| crystal | symmetry | case | theory | ²⁷Al quadrupolar coupling constant [MHz] | site spin magnetisation (Voronoi-cell integration) [electrons] |
|---|---|---|---|---|---|
| θ-Al2O3 | C2/m | Hf on Al's site next to Si on Al's site, charge -1, spin 1/2, on the Al site with 4 O at a mean 1.77 Å and the Al site with 6 O at a mean 1.93 Å, about Cs symmetry, nucleus: Al with 6 O at 1.82 to 2.03 Å, 4.59 Å from the atom with the most spin | PBEsol on HSE06 geometries | -5.54 | 0.011 |
| wurtzite AlN | P63mc | Sc on Al's site next to interstitial N, charge +2, spin 1/2, about Cs symmetry, nucleus: Al with 4 N at 1.85 to 1.95 Å, 4.49 Å from the atom with the most spin, mean of 2 alike | PBEsol on HSE06 geometries | -6.69 | 0.002 |